Simulation summary

[PBE0@PBE] ZnSrPF in #129: theoretical smallest direct gap = 2.414 eV